DFT results

- SrAg2SiF8 [#10]: DFT-r2SCAN ratio of bulk modulus to shear modulus 3.27, longitudinal sound velocity 3.83 km/s, speed of sound (transverse waves) 1.79 km/s, Debye-averaged speed of sound 2.01 km/s, Debye temp. 247 K, amorphous limit of the lattice thermal conductivity 0.70 W/(m·K)